{"compound": "PbSi5", "space_group": "Fmm2", "system": "-3% uniaxial strain along [100]", "method": "TPSS", "D(E) averaged from about 0.4 eV below to about 0.4 eV above EF [states/eV per atom]": 0.159}
{"compound": "Ta-Ag-Au compound Ta3AgAu", "space_group": "Fmm2, No. 42", "system": "I4mm order", "method": "vdW-DF-C09", "D(E) averaged from about 0.4 eV below to about 0.4 eV above EF [states/eV per atom]": 0.593}
{"compound": "palladium cadmium gallium arsenide (Pd10CdGaAs2)", "space_group": "Pmmm, No. 47", "system": "+1% biaxial strain in the (100) plane", "method": "r2SCAN+rVV10", "D(E) averaged from about 0.4 eV below to about 0.4 eV above EF [states/eV per atom]": 0.297}
{"compound": "Mo-Au compound MoAu5", "space_group": "P2/m, No. 10", "system": "+1.6% biaxial strain in the (001) plane", "method": "DFT (LDA)", "D(E) averaged from about 0.4 eV below to about 0.4 eV above EF [states/eV per atom]": 0.918, "highest spin moment of any atom [μB]": 0.701}
{"compound": "InB7P6As2", "space_group": "P3m1, No. 156", "method": "DFT-PBEsol", "D(E) averaged from about 0.4 eV below to about 0.4 eV above EF [states/eV per atom]": 0.115}
{"compound": "Y5Ge2O12", "space_group": "C2/m, No. 12", "method": "DFT-PBEsol", "D(E) averaged from about 0.4 eV below to about 0.4 eV above EF [states/eV per atom]": 0.643}
{"compound": "La-Ir-In compound La2IrIn8", "space_group": "P4/mmm, No. 123", "system": "+2% uniaxial strain along [110]", "method": "DFT (r2SCAN)", "D(E) averaged from about 0.4 eV below to about 0.4 eV above EF [states/eV per atom]": 0.386, "energy difference ΔE with respect to the unstrained lattice [meV per atom]": 2.874, "axial stress under uniaxial loading (tensile positive) [GPa]": 1.667}
{"compound": "Cu9In2Ge", "space_group": "P4/mmm", "system": "-1% biaxial strain in the (110) plane", "method": "DFT (LDA)", "D(E) averaged from about 0.4 eV below to about 0.4 eV above EF [states/eV per atom]": 0.294, "energy difference ΔE with respect to the unstrained lattice [meV per atom]": 2.072, "mean in-plane stress (negative in compression) [GPa]": -2.605}
{"compound": "GaB5N3As3", "space_group": "Cm, No. 8", "system": "on the lattice of GaB5N3P3", "method": "DFT-PBEsol", "D(E) averaged from about 0.4 eV below to about 0.4 eV above EF [states/eV per atom]": 0.162}
{"compound": "Ta-Pd-Au compound Ta6PdAu", "space_group": "P4/mmm, No. 123", "method": "DFT-PBEsol", "D(E) averaged from about 0.4 eV below to about 0.4 eV above EF [states/eV per atom]": 0.901}
{"compound": "Pd-Al compound Pd3Al7", "space_group": "Im-3m, No. 229", "method": "TM", "remark": "doubtful", "D(E) averaged from about 0.4 eV below to about 0.4 eV above EF [states/eV per atom]": 0.257}
{"compound": "ordered GaP0.5As0.5", "space_group": "P-3m1, No. 164", "system": "on the lattice of Al2PAs", "method": "PBEsol+D3(BJ)", "D(E) averaged from about 0.4 eV below to about 0.4 eV above EF [states/eV per atom]": 0.344}
{"compound": "Mg-Pd-Zn-Ga compound MgPd4Zn2Ga", "space_group": "Cmmm, No. 65", "system": "at 16 GPa", "method": "DFT-PBEsol", "D(E) averaged from about 0.4 eV below to about 0.4 eV above EF [states/eV per atom]": 0.271}
{"compound": "Co3AsO8", "space_group": "R-3m, No. 166", "system": "at 5 GPa", "method": "DFT (r2SCAN)", "remark": "doubtful: the average over energy may be far from the value at the Fermi level itself, and can even change the other way", "D(E) averaged from about 0.4 eV below to about 0.4 eV above EF [states/eV per atom]": 0.504}
{"compound": "NbWS2Se2", "space_group": "P-3m1, No. 164", "method": "r2SCAN+D3(BJ)-ATM", "D(E) averaged from about 0.4 eV below to about 0.4 eV above EF [states/eV per atom]": 0.365}
{"compound": "Lu6Se5", "space_group": "C2/m", "system": "-0.8% biaxial strain in the (001) plane", "method": "DFT (r2SCAN)", "D(E) averaged from about 0.4 eV below to about 0.4 eV above EF [states/eV per atom]": 0.519, "energy difference ΔE with respect to the unstrained lattice [meV per atom]": 1.180, "mean in-plane stress (negative in compression) [GPa]": -0.924}